Simulation summary

[DFT-r2SCAN] MnPd8Au2 (C2/m, #12), 197Au Mössbauer parameters: ΔE_Q(Au) = 0.09 mm/s, V_zz at the Au nucleus = 0.75 ×10²¹ V/m², EFG asymmetry parameter η at the Au site = 0.70